Calculated properties

According to rev-vdW-DF2, an ordered monolayer of the alkyne C8H6 (R-C≡CH → RCC* + ½ H2, R = phenyl) on bare (100)-oriented TiN surface (surface density 3.2 molecules per nm², 2 in each cell) has a number of adsorbate–surface bonds averaged over the molecules of 2 per molecule and an average length of the bonds between the molecule's carbon and surface titanium of 2.34 angstrom.